First-principles data

compound, space group, system, expt., functional, theoretical band-gap energy [eV]
orthorhombic InAl2N3, Imm2, -0.5% equibiaxial strain in (010), -, HSEsol, 2.90
rhombohedral ordered Sn0.4Si0.4Ge0.2, R3m, -, -, rev-vdW-DF2, 0.00
orthorhombic CaTiO3, Imma, -, "CaTiO3 (perovskite, Pnma): band gap = 3.5 eV (approximate)", HISS, 4.47
Na2AcLaSe4, P2/m, -, -, HSE06 hybrid DFT, 2.98